Task: estimate the r²SCAN result for BaCa2Pt2 in Cmc21, orthorhombic.
Answer: smallest platinum–platinum separation d_min 2.81 Å, nearest-neighbour Ca–Pt distance 2.87 Å and nearest-neighbour Ba–Pt distance 3.49 Å

Task: estimate the r²SCAN result for Y2Ni5Si3 in Ibam.
Answer: nearest-neighbour Ni–Si distance 2.27 Å and nearest-neighbour Y–Si distance 2.98 Å

Q: What does r²SCAN give for Y6Rh5Pt in Cmmm?
A: The nearest-neighbour Y–Rh distance is 2.94 Å and the nearest-neighbour Y–Pt distance is 2.97 Å.

Task: estimate the r²SCAN result for Rb2Sb4O11 in C2/m.
Answer: nearest-neighbour Sb–O distance 1.92 Å and nearest-neighbour Rb–O distance 2.95 Å

Task: estimate the r2SCAN+U result for Na2Li2NpO4 in C2/m.
Answer: nearest-neighbour Li–O distance 1.89 Å, nearest-neighbour Np–O distance 2.19 Å and nearest-neighbour Na–O distance 2.43 Å

Q: What does r²SCAN give for Tl2HgPu3O12 in C2/m?
A: The nearest-neighbour Pu–O distance is 1.77 Å, the nearest-neighbour Hg–O distance is 2.26 Å and the nearest-neighbour Tl–O distance is 2.76 Å.

Q: What does r2SCAN+U+rVV10 give for K3Ag2NiCl8 in P-3m1, trigonal?
A: The nearest-neighbour Ni–Cl distance is 2.36 Å, the nearest-neighbour Ag–Cl distance is 2.37 Å and the nearest-neighbour K–Cl distance is 2.94 Å.

Q: What does r²SCAN give for Sc5Zn4Ga in P4/mmm, tetragonal?
A: The nearest-neighbour Sc–Zn distance is 2.87 Å and the nearest-neighbour Sc–Ga distance is 2.90 Å.

Task: estimate the r²SCAN result for Ba2MgAg4Ga3 in P-4m2, tetragonal.
Answer: nearest-neighbour Ag–Ga distance 2.67 Å, nearest-neighbour Mg–Ag distance 2.77 Å and nearest-neighbour Ba–Ag distance 3.55 Å

Q: What does r²SCAN give for Ce3N4 in R-3m?
A: The nearest-neighbour Ce–N distance is 2.24 Å.

Task: estimate the r2SCAN+rVV10 result for K3HPo in Pm-3m.
Answer: nearest-neighbour K–H distance 2.69 Å and nearest-neighbour K–Po distance 3.80 Å

Task: estimate the r²SCAN result for NdCu4Ag in F-43m, cubic.
Answer: smallest copper–copper separation d_min 2.50 Å, nearest-neighbour Cu–Ag distance 2.97 Å and nearest-neighbour Nd–Cu distance 2.98 Å

Task: estimate the r²SCAN result for U3TiGe5 in P63/mcm, hexagonal.
Answer: nearest-neighbour Ti–Ge distance 2.65 Å, smallest germanium–germanium separation d_min 2.87 Å and nearest-neighbour U–Ge distance 2.93 Å

Task: estimate the r²SCAN result for NiMo6Te8 in P1, triclinic.
Answer: nearest-neighbour Ni–Te distance 2.43 Å, nearest-neighbour Ni–Mo distance 2.61 Å, smallest molybdenum–molybdenum separation d_min 2.65 Å and nearest-neighbour Mo–Te distance 2.71 Å

Q: What does r²SCAN give for Y2O3 in Pbca, orthorhombic?
A: The nearest-neighbour Y–O distance is 2.22 Å.

Task: estimate the r²SCAN result for Y3Au4Ge4 in Immm, orthorhombic.
Answer: nearest-neighbour Au–Ge distance 2.55 Å, nearest-neighbour Y–Au distance 3.07 Å and nearest-neighbour Y–Ge distance 3.11 Å

Q: What does r2SCAN+rVV10 give for OsTc2O8 in P-3m1?
A: The nearest-neighbour Tc–O distance is 1.70 Å and the nearest-neighbour Os–O distance is 1.95 Å.

Task: estimate the r2SCAN+rVV10 result for C4S6 in P21/c.
Answer: smallest carbon–carbon separation d_min 1.37 Å and nearest-neighbour C–S distance 1.65 Å

Task: estimate the r²SCAN result for Ca2Au3As in Fmmm, orthorhombic.
Answer: nearest-neighbour Au–As distance 2.55 Å and nearest-neighbour Ca–Au distance 3.20 Å

Q: What does r²SCAN give for SrIrGa3 in Cmcm, orthorhombic?
A: The nearest-neighbour Ir–Ga distance is 2.42 Å and the nearest-neighbour Sr–Ga distance is 3.22 Å.

Q: What does r²SCAN give for CaSnS2 in P21/c, monoclinic?
A: The nearest-neighbour Sn–S distance is 2.63 Å and the nearest-neighbour Ca–S distance is 2.88 Å.

Task: estimate the r2SCAN+rVV10 result for CaAl4Se7 in Pmn21, orthorhombic.
Answer: nearest-neighbour Al–Se distance 2.36 Å and nearest-neighbour Ca–Se distance 2.88 Å

Task: estimate the r2SCAN+rVV10 result for C24H32Lu2O22 in P-1, triclinic.
Answer: nearest-neighbour H–O distance 0.97 Å, nearest-neighbour H–C distance 1.08 Å, nearest-neighbour C–O distance 1.25 Å, smallest carbon–carbon separation d_min 1.38 Å and nearest-neighbour Lu–O distance 2.19 Å

Q: What does r²SCAN give for gamma-brass (Cu5Zn8)?
A: The nearest-neighbour Cu–Zn distance is 2.50 Å.

Q: What does r²SCAN give for Zr2Al in I4/mcm, tetragonal?
A: The smallest aluminum–aluminum separation d_min is 2.71 Å and the smallest zirconium–zirconium separation d_min is 2.92 Å.

Task: estimate the r²SCAN result for NaBe2AsH2 in P21/m.
Answer: nearest-neighbour Be–H distance 1.49 Å, nearest-neighbour Be–As distance 2.26 Å and nearest-neighbour Na–H distance 2.48 Å

Q: What does r2SCAN+rVV10 give for C3H5NO in P21/c, monoclinic?
A: The nearest-neighbour H–N distance is 1.02 Å, the nearest-neighbour C–H distance is 1.08 Å and the nearest-neighbour C–O distance is 1.25 Å.

Q: What does r²SCAN give for TlMgGaF6 in Imma, orthorhombic?
A: The nearest-neighbour Ga–F distance is 1.87 Å, the nearest-neighbour Mg–F distance is 1.95 Å and the nearest-neighbour Tl–F distance is 2.66 Å.

Q: What does r²SCAN give for Pd12Cu6Sn in R-3, rhombohedral?
A: The nearest-neighbour Pd–Cu distance is 2.65 Å, the smallest palladium–palladium separation d_min is 2.65 Å and the nearest-neighbour Pd–Sn distance is 2.77 Å.

Q: What does r²SCAN give for HfTiRu2H6 in Amm2, orthorhombic?
A: The nearest-neighbour Ru–H distance is 1.67 Å, the nearest-neighbour Ti–H distance is 2.14 Å and the nearest-neighbour Hf–H distance is 2.20 Å.

Task: estimate the r2SCAN+rVV10 result for K8CaTe6 in I-42m, tetragonal.
Answer: smallest tellurium–tellurium separation d_min 3.05 Å, nearest-neighbour Ca–Te distance 3.13 Å and smallest potassium–potassium separation d_min 3.50 Å

Task: estimate the r²SCAN result for Ni4Pt7 in P-1.
Answer: smallest platinum–platinum separation d_min 2.62 Å and nearest-neighbour Ni–Pt distance 2.63 Å